ordered Zr₀.₅Ti₀.₅S₂ in P2/m, two-dimensional (2D) nanosheet, thickness 1 layer; LDA; VBM depth below vacuum: 6.2 eV
(112̄0)-oriented Al3 As2 In1 Sb2 surface in R3m, film thickness 6.4 Å; LDA; VBM depth below vacuum: 5.2 eV
(010)-oriented Be1 Cd2 Mg1 Te4 surface in Cm, film thickness 4.4 Å; MS1; VBM depth below vacuum: 5.7 eV
Ag2SiSe3 in Cmc21, (100) surface, 12.0 Å film; LDA; VBM depth below vacuum: 5.6 eV
Br2 C1 Y2 in R3̄m, two-dimensional (2D) nanosheet, 3-layer stack; r2SCAN+D3(BJ)-ATM; VBM depth below vacuum: 5.9 eV
BiSeBr (bismuth selenobromide) in P3m1, two-dimensional (2D) nanosheet, 4-layer stack; sX-LDA (remark: doubtful); VBM depth below vacuum: 5.9 eV
SbPS4 in C2221, (110) surface, 5.4 Å film; SCAN; VBM depth below vacuum: 6.2 eV
KAsF₆ (potassium hexafluoroarsenate) in C2/m, (001) surface, film thickness 12.6 Å; r²SCAN; VBM depth below vacuum: 10.1 eV
(112̄0)-oriented Fe1 I1 O6 Rb1 surface in P312, film thickness 7.5 Å; r2SCAN+rVV10; VBM depth below vacuum: 6.8 eV
ZrS₃ (zirconium trisulfide) in P2₁/m, two-dimensional (2D) nanosheet, 2-layer stack; r2SCAN+D3(BJ); VBM depth below vacuum: 6.3 eV
(112̄0)-oriented Cd2 Hg1 S3 surface in P3m1, film thickness 4.1 Å; PBE0@PBE; VBM depth below vacuum: 6.8 eV
MgPbS2 in R-3m, (11-20) surface, 7.8 Å film; PBEsol; VBM depth below vacuum: 5.1 eV
Br2 Nb1 S2, two-dimensional (2D) nanosheet; HSE06; VBM depth below vacuum: 6.3 eV
(112̄0)-oriented Ag1 Sc1 Te2 surface in P3̄m1, film thickness 10.4 Å; HSE06; VBM depth below vacuum: 5.6 eV
(010)-oriented Cd1 Li1 Rb1 S2 surface in C2/m, film thickness 4.2 Å; HSE06; VBM depth below vacuum: 5.4 eV
(112̄0)-oriented B1 Ga4 P4 Sb1 surface in R3m, film thickness 7.6 Å; r²SCAN; VBM depth below vacuum: 5.0 eV